First-principles data

| crystal | symmetry | case | theory | surface energy [J/m2] |
|---|---|---|---|---|
| FeKSe₂ | #15 | (101̄) slab | r²SCAN+rVV10 | 0.44 |
| CuRh₅Y₆ | #65 | (111) slab | r2SCAN meta-GGA | 1.33 |